Computed values

With r2SCAN, we obtain for orthorhombic calcium indium nitride (Ca2InN) in Cmcm, orthorhombic a superconducting transition temperature for μ* = 0.10 of 3.5 K and a superconducting transition temperature for μ* = 0.16 of 2.3 K.
Calculations on conduction electrons in rhombohedral Na3Ir(NO2)6 in R-3m, rhombohedral with HSE06 + spin-orbit coupling (remark: The electrons are so heavy that they may hop rather than move in bands, which the calculation assumes) yield a peak τ-scaled power factor σS²/τ at 300 K of 12 ×10¹⁰ W/(m K² s), a peak τ-scaled power factor σS²/τ at 600 K of 10 ×10¹⁰ W/(m K² s) and a peak τ-scaled power factor σS²/τ at 900 K of 8.3 ×10¹⁰ W/(m K² s).
With r²SCAN + spin-orbit coupling, we obtain for positive charge carriers (holes) in rhombohedral strontium hafnium oxide (SrHfO3) in R-3c, rhombohedral a Seebeck coefficient α for a doping density of 1e+18/cm³ at 900 K of 886 uV/K, a Seebeck coefficient α for a doping density of 1e+19/cm³ at 900 K of 688 uV/K, a Seebeck coefficient α for a doping density of 1e+20/cm³ at 900 K of 490 uV/K and a Seebeck coefficient α for a doping density of 1e+21/cm³ at 900 K of 293 uV/K.
With r²SCAN+rVV10 and r²SCAN, we obtain for SrCaZnSbAs in Cmc21 an elastic stiffness C11 of 102 GPa, an elastic stiffness C12 of 34.0 GPa, an elastic stiffness C13 of 30.8 GPa, an elastic stiffness C22 of 75.2 GPa, an elastic stiffness C23 of 28.6 GPa and an elastic stiffness C33 of 63.4 GPa.